Simulation summary

Q: What does HSE06 ΔSCF on r2SCAN+rVV10 geometries give for a Cl atom (in Cl2Ti; bonded to Ti; accepting an H bond from O; one of 2 alike) of the adsorbed product of the step O-H* + O-TiCl3* → (O)2TiCl2* + HCl (earlier: TiCl4 binds at O-H and loses Cl as HCl) on hydroxylated anatase TiO2(001), with 4.7 terminal OH per nm² (coverage 0.78 per nm²) (remark: its lab check passed, but had no case like this; the real surface's full reconstruction is left out; the product may have lower forms)?
A: The Cl 2p3/2 core-electron binding energy (CEBE) from the adsorbate-free substrate's vacuum level on a scale anchored to one measured line is 204.50 eV.

Task: estimate the B2GP-PLYP-D3(BJ)//ωB97X-D3(BJ) result for dissociative ionization of gaseous C2F5CH2OH into CF3CF2CH2O + H⁺ + 2 e⁻ by electron impact (parent molecule: 2,2,3,3,3-pentafluoro-1-propanol) (remark: this method's mean absolute error is over its lab check's limit).
Answer: reaction threshold energy from thermochemistry at 0 K 18.02 eV

Task: estimate the LC-ωPBE-D3(BJ)/SMD//B3LYP-D4 with no outer waters result for the aqueous conversion of [Zn(C2H5O7P2)(H2O)4]⁻ (octahedral, singlet, ligand bound by 2 phosphoryl O, protonated at alcohol O and phosphoryl O) to [Zn(C2H5O7P2)(H2O)3]⁻ (trigonal bipyramidal, singlet, ligand bound by 2 phosphoryl O, protonated at alcohol O and phosphoryl O) (balanced by liquid water; ligand, in any protonation state: 1-hydroxyethane-1,1-diphosphonate) (remark: not checked against measurements).
Answer: ΔG° at 25 °C 1.7 kJ mol⁻¹

Q: What does r2SCAN+rVV10 give for a 3-atom Pd cluster on Si(111), with one CH3 on each top Si atom (lowest form found, unreacted with the surface) (remark: this method missed its lab check; may include a change of the surface itself; an atom lies within the surface; includes the cost of raising sunken adatoms to the surface; a much lower form may have been missed; rests on an intact structure that is metastable against reacting with the surface)?
A: The adatom detachment energy (one atom, final state an isolated adatom) is -1.39 eV.

Task: estimate the ωB97M-V//PBE0-D3(BJ) result for the gas-phase reaction ZnClI → ZnI + Cl.
Answer: bond dissociation energy at 298 K (as an enthalpy) 423.6 kJ mol⁻¹, ΔG (298 K, 1 bar) 384 kJ mol⁻¹, ΔG (500 K, 1 bar) 357 kJ mol⁻¹ and ΔG (700 K, 1 bar) 329 kJ mol⁻¹

Q: What does r2SCAN+rVV10 give for wurtzite GaN with Er on 41.7% of the cation sites (stress-free, one quasi-random Ga28Er20N48 cell) (remark: not checked against measurements)?
A: The low-frequency dielectric constant for E ⊥ c, clamped cell is 11.33 and the static dielectric constant along c at fixed strain is 14.05.

Q: What does scalar-relativistic r2SCAN give for the yttrium–xenon neutral-atom pair in isolation (for the lowest-energy unrestricted determinant found)?
A: The spin-squared expectation value ⟨S²⟩ at 3.75 Å is 1.22.

Task: estimate the DFT (PBEsol) result for the bcc Mo(110) / 4 atomic planes of W2N (fcc metal with ordered N in half of its octahedral holes)(001) / bcc Mo(110) junction (listed from the bottom up, matched at 8:3:8 surface cells, strained by up to 2.6%, each crystal's close-packed rows turned from the last one's by 8° then 8°) (remark: the same calculation in r2SCAN missed its lab check; an idealized interface; a layer is distorted or partly rebuilt; a lower structure may exist).
Answer: interfacial adhesion energy of the top Mo on W2N 5.12 J/m²

Q: What does PBEsol (partly with r2SCAN force constants) + T-matrix and Boltzmann transport give for La on Ga's site in zinc-blende GaP in F-43m (neutral, 1e20 defects/cm³) (remark: the same calculation in r2SCAN missed its lab check; from a small supercell, whose images affect the defect strongly; rough, as an atom is too loosely held to be harmonic)?
A: The κL at 200 K is 32.7 W/(m·K), the κL at 400 K is 21.3 W/(m·K) and the κL at 600 K is 16.2 W/(m·K).

Q: What does PBE0-D3(BJ)/SMD//B3LYP-D4 give for the aqueous cleavage of the Ge-Si bond of Ge(OSiH3)2(SiH3)-SiH3 (a cluster model of SiGe under its native oxide) by water (adduct-free direct route in pure H₂O, 3 explicit waters in addition to the reactants) (remark: this method missed its lab check; in ωB97M-V/SMD it lies below a neighboring minimum, so is no barrier from that side)?
A: The TS2 free energy vs. free reactants (2 H transfers, 25 °C) is 140.8 kJ mol⁻¹.

Q: What does optB88-vdW//r2SCAN+rVV10 give for RuO4 adsorbed on a full inhibitor layer of hexanethiol (bound by HexSH → C6H13S* + ½ H2; 5.7 per nm²), less one molecule per cell, on clean Ru(0001) (lateral cell area: 1.57 nm²) (remark: not checked against measurements)?
A: The E_ads of the molecule (negative = bound) is -3.74 eV.

Task: estimate the ωB97M(2)//PBE0-D3(BJ) result for the gas-phase reaction Sb(NEtMe)3 → Sb(NEtMe)2 + NEtMe (remark: not checked against measurements).
Answer: bond dissociation energy at 298 K (as an enthalpy) 239.1 kJ mol⁻¹

Q: What does PBEsol + Landauer transport give for Ni solute at the Rh Σ5(310)[001] STGB (fcc) (replacing Rh, 4.38 solute atoms per nm²) (remark: the same calculation in r2SCAN missed its lab check on pure metals' clean boundaries; the functionals differ widely on the added resistance; what a magnetic solute adds depends strongly on the functional; the functionals differ on the solute's moment; may not be converged; its magnetic state is unsure)?
A: The RA_↑ is 1.01 fΩ m² and the RA_↓ is 1.01 fΩ m².

Task: estimate the r2SCAN-D4//ωB97X-D3(BJ) result for the gas-phase dissociative ionization e⁻ + SiCl2(C2H4) → SiCl(C2H4) + Cl⁺ + 2 e⁻ (remark: not checked against measurements).
Answer: reaction threshold energy from thermochemistry at 0 K 17.56 eV

Q: What does DFT-LDA give for polar orthorhombic ZrO2 (space group 29) with cation-site Ni at 6.25% and compensating O vacancies on 3.12% of the O sublattice (σ = 0, single SQS configuration, Zr30Ni2O62) (remark: not checked against measurements; the gap is narrow, which makes responses unsure)?
A: The direction-averaged optical permittivity is 5.58.

Q: What does transition-state theory on rev-vdW-DF2//r2SCAN+rVV10 (no better than guessing on published processes) give for the initial uptake of bis(cyclopentadienyl)dihydridomolybdenum after the inhibitor bis(dimethylamino)dimethylsilane (100 Pa; a full layer wherever it stays) on bare TiN(100) versus amorphous SiO2 with 4.1 OH per nm² (precursor gas at 10 Pa) (remark: this method missed its lab check on sticking probabilities; first steps on ideal surfaces, not a film's selectivity; one patch of a glass that a learned potential made; the slab has a lower form; this approach missed its lab check on selectivity; uptake on SiO2 is rough; uptake on TiN(100) may be too low)?
A: The orders of magnitude in uptake-rate ratio, TiN(100) over SiO2, at 150 °C is 32.5 and the orders of magnitude in uptake-rate ratio, TiN(100) over SiO2, at 250 °C is 27.1.

Task: estimate the ωB97M-V/SMD//B3LYP-D4 result for the wet-etch step in which HF in water breaks the Y-O bond of the Y2O3 cluster model Y(OH)2(H2O)-OY(OH)2(H2O) (3 additional explicit water molecules, 1 M etchant, pathway in which the metal first binds the incoming group) (remark: this method missed its lab check; the metal has fewer neighbors than in many solids, so may react far more easily than its film; the metal may hold too few waters; ωB97M-V's barriers on metals are below measured ones; forms with a further bridge, which can be much lower, were left out).
Answer: free energy of activation ΔG_act (25 °C, max. rise from reactants or any prior minimum) 40.2 kJ mol⁻¹ and log10 of the per-bond transition state theory rate in s⁻¹ at 25 °C in 1 M etchant 5.7

Task: estimate the LDA on r2SCAN+rVV10 geometries result for a shorted capacitor of polar (Pca21) Hf0.5Zr0.5O2 (001) between W(110) electrodes (8 cation planes thick, ordered alloy, bcc W strained to fit the film, abrupt single-domain model, polarization counted from cubic fluorite, with 1 O added for each outermost cation at its top interface, polarized toward the top interface) (remark: not checked against measurements).
Answer: out-of-plane internal field E_int in the film (positive if parallel to the polarization) -0.2 MV/cm

Q: What does DLPNO-CCSD(T)/CBS//B3LYP-D4 plus ωB97M-V/SMD solvation give for the aqueous cleavage of the Si-C bond of SiF3-CH3 (a cluster model of a low-k organosilicate) by OH⁻ (2 further explicit waters, etchant at 1 mol/L, associative path) (remark: this method missed its lab check)?
A: The Gibbs energy change ΔG for forming the prereaction complex from the separated reactants at 25 °C is 33.5 kJ mol⁻¹, the Gibbs energy of activation for TS1 measured from the separated reactants (Si-O formation and H transfer, 25 °C) is 37.3 kJ mol⁻¹, the free energy ΔG of the reaction intermediate referenced to infinitely separated reactants (adduct, 25 °C) is -56.1 kJ mol⁻¹, the Gibbs energy of the second transition state relative to the separated reactants (Si-O forms, Si-C breaks and H transfer, 25 °C) is 94.4 kJ/mol and the ΔG of the product complex vs. separated reactants (25 °C) is -160.1 kJ mol⁻¹.

Task: estimate the optB88-vdW//rev-vdW-DF2 result for the dissociation of adsorbed NH2NH into adsorbed NHNH and H on Ir(211) (remark: the same calculation in rev-vdW-DF2 missed its lab check).
Answer: forward activation barrier from the adsorbed reactant 0.77 eV

Q: What does HSE06 on r2SCAN+rVV10 geometries give for a substrate-free HfO2 film with a thickness of 8 cation layers, cut parallel to the (100) plane of the polar Pca21 crystal (polar axis ∥ c, uncapped, with in-plane lattice relaxation, areas quoted as cut) (remark: not checked against measurements; the k-mesh can miss a band edge)?
A: The energy from the valence band maximum to the vacuum level (average of both surfaces) is 8.79 eV, the electron affinity averaged over both surfaces is 3.03 eV and the calculated energy gap (counting any surface states) is 5.77 eV.

Q: What does RPBE give for Ge migration by the vacancy mechanism in W in Im-3m (path: the lowest for long-range travel, on W's site, paired with a vacancy of W) (remark: the same calculation in PBEsol missed its lab check)?
A: The migration volume (positive if pressure raises the barrier) is 0.4 Å3, the biaxial strain sensitivity of the activation energy for migration, (110) plane, tension positive, signed minimum over orientations is -73 meV/%, the dE_m/dε for in-plane biaxial strain, (110) plane (ε > 0 in tension, max. over orientations) is 45 meV/%, the min. dE_m/dε over orientations (uniaxial stress ∥ [100], tensile ε > 0) is -12 meV/% and the maximum strain derivative of the migration barrier over orientations, uniaxial stress along [100] (tensile strain positive) is 2 meV/%.

Task: estimate the unimolecular rate theory on PBE0-D3(BJ) result for gaseous Cu(hfac)(vtms) (10 Pa in 100 Pa of N2, hfac: hexafluoroacetylacetonate, vtms: vinyltrimethylsilane, SiC5H12) (remark: the same calculation in ωB97M-V missed its lab check on main-group rates).
Answer: log10 of an upper bound on the summed rates of all one-step unimolecular decomposition channels in s⁻¹ at 100 °C -5.9, log10 of an upper bound on the summed rates of all one-step unimolecular decomposition channels in s⁻¹ at 200 °C -0.4, log10 of an upper bound on the summed rates of all one-step unimolecular decomposition channels in s⁻¹ at 300 °C 3.1, log10 of an upper bound on the summed rates of all one-step unimolecular decomposition channels in s⁻¹ at 400 °C 5.6 and minimum possible temperature for the overall single-step unimolecular decomposition rate to reach 0.01 s⁻¹ 165 °C

Task: estimate the ωB97M-V//ωB97X-D3(BJ) result for gaseous WOI2 (name: diiodooxotungsten).
Answer: tungsten 5d content of the orbital containing the added electron in the relaxed negative ion 73 %, tungsten 6s content of the orbital containing the added electron in the relaxed negative ion 24 % and root-mean-square radius of the excess electron's orbital at the optimized anion geometry 1.6 Å